Computed values

Al4CuIr (P4/mmm); PET-OMat-S (machine-learned potential); mean atomic volume 17 Å3/atom